At the r²SCAN + T-matrix and Boltzmann transport level, substitutional chlorine on the arsenic site in cubic BAs (defect charge +2, carrier-phonon scattering not included) (remark: this method missed its lab check on dopants that give free carriers; rough, as an atom is too loosely held to be harmonic) shows a κL at 300 K with 1 × 10¹⁷ defects/cm³ of 1420 W/(m K), a phonon heat conductivity for 1 × 10¹⁸ defects per cubic centimetre at 300 K of 1190 W/(m K), a lattice heat conductivity for 1 × 10¹⁹ defects per cubic centimeter at 300 K of 485 W/(m K) and a lattice heat conductivity for 1 × 10²⁰ defects per cubic centimetre at 300 K of 86.3 W/(m K).